trigonal Nb3TiSSe7 (P3m1) was studied in optB88-vdW, where its formation enthalpy equals -0.97 eV per atom.

rhombohedral Al3PtW2 (R-3m) was studied in MACE-MPA-0 (machine-learned potential), where its formation enthalpy equals -0.25 eV per atom.